DFT results

crystal; symmetry; case; functional; volume per atom [Å³/atom]
RbKCaSnO4; P2/m; +3% biaxial strain in the (001) plane; DFT-r2SCAN; 16.0